Sc-doped wurtzite GaN with Sc on 33.3% of cation sites, (0001) film, -1% biaxial strain, one Ga32Sc16N48 SQS by DFT-PBEsol (remark: the same calculation in r2SCAN+rVV10 missed its lab check) -> ε_∞ perpendicular to c 6.19, ion-clamped dielectric constant parallel to c 6.42
gaseous Mo(NH2)⁻, quintet, anion of: amidomolybdenum by ωB97X-D3(BJ) -> molybdenum–nitrogen distance 2.025 Å
hydroxylated α-Al2O3(0001) (15.3 bridging OH/nm²), N atom (in NH2; bonded to 2 H, and to O of the surface; accepting an H bond from O) of reacted NH (turned into NH2 (with H from the slab, on O)), at a coverage of 0.73/nm² by PBEsol ΔSCF on r²SCAN+rVV10 geometries (remark: not checked against measurements; other products may be lower) -> N 1s core-level shift with respect to N bound to 3 H atoms in gaseous NH3 -1.03 eV
amorphous In-Zn-O with In:Zn = 5:1, O atom (bonded to 2 In and 2 Zn; 3.85 Å from the defect) at interstitial H (charge -1; as H on metal; nearest metals In at 1.9 Å, In at 2.0 Å, In at 2.2 Å, In at 3.2 Å and Zn at 3.3 Å) by DFT-r2SCAN (remark: such values missed their lab check; a learned potential made the glass; usually not the lowest form at this charge; the sign means little, as η is near 1) -> ¹⁷O C_Q -2.46 MHz, electric field gradient asymmetry parameter 0.95
otherwise H-covered Si(001)-2×1 with unrebonded SB steps, reaction Si2H5* + H* → SiH2* + SiH4(g) (elimination from an adsorbed fragment; the group's SiH3 leaves with the other site's H) at two neighbouring atoms of a step's edge (Si-Si2H5 and Si-H), 4.73 nm² cell by rev-vdW-DF2//r²SCAN+rVV10 (remark: not checked against measurements) -> forward activation energy 2.52 eV, reverse activation barrier measured from the adsorbed final state 0.27 eV
C2H6 adsorbate on Al3Ti(110), Al-terminated by rev-vdW-DF2 (remark: this method missed its lab check) -> adsorption energy ΔE_ads (exothermic negative) -0.20 eV, formation energy w.r.t. CH4(g) + H2(g) 0.51 eV
appearance of Br⁺ from gaseous InH2Br under electron impact (co-products: InH2 + 2 e⁻) by PBE0-D3(BJ)//ωB97X-D3(BJ) (remark: not checked against measurements) -> reaction threshold energy from thermochemistry at 0 K 15.40 eV
Ga dangling bond back-bonded to three N atoms near the interface of SiO2 on the polar faces of GaN, 0.7 Å into the GaN from interface 1, the Ga face, (0001), of GaN against SiO2, total charge 0, reaction: among the atoms of Ga• + HCl, a step that breaks O-H and forms Ga-Cl by DFT-HSE06 (remark: one path at one site in one model; a more direct path may be much lower; an end point may not be fully relaxed; the end is hardly a minimum; the products have a lower arrangement; not checked against measurements) -> reverse barrier 0.01 eV
InGaZnO4 (amorphous, 6.9 surface OH per nm²), surface Zn atom (bonded to 5 O; 2.5 Å below the adsorbate-free surface's top heavy atom) beside reacted AlMe3 (split into C2H6Al (on O) and CH3 (on Ga)), at a coverage of 0.86/nm² by PBEsol ΔSCF on r²SCAN+rVV10 geometries (remark: its lab check passed, but had no case like this; one small patch, and a learned potential made the glass; the surface is metastable, as it has a lower form; its calibration, in a metal, may not carry over; other products may be lower) -> binding energy E_b of the zinc 2p3/2 level with respect to the vacuum level of the surface without adsorbates (calibrated to one measured line) 1025.78 eV
2H-MoS2 (space group P63/mmc), interstitial Li, with the pure elements as reservoirs by rev-vdW-DF2 with HSE06 band edges (remark: a lower state may be missing; not checked against measurements) -> E_form (E_F at midgap) -1.05 eV, stable charge state q at midgap E_F 1 e
amorphous Si2N2O with 1.7 NH2, 3.4 OH and 3.4 NH per nm², reaction Ru(tmm)(CO)3 → Ru(tmm)(CO)2* + CO (Ru(tmm)(CO)3 = tricarbonyl(trimethylenemethane)ruthenium) at a full inhibitor layer of (dimethylamino)trimethylsilane (bound by SiMe3(NMe2) + H* → SiC3H9* + C2H7N; 2.5 per nm²), less one molecule per cell,, 1.18 nm² cell by r²SCAN+rVV10 (remark: one patch of a glass that a learned potential made; the slab has a lower form) -> Bader charge of the reacting N atom at the transition state -1.58 e, Bader charge of the reacting Ru atom at the transition state 0.83 e, Bader charge of the reacting C atom at the transition state 1.16 e
gas-phase Al(NCO)⁺ production via e⁻ + Al(NCO)2 → Al(NCO)⁺ + NCO + 2e⁻ by PBE0-D3(BJ)//ωB97X-D3(BJ) (remark: not checked against measurements) -> reaction threshold energy from thermochemistry at 0 K 12.34 eV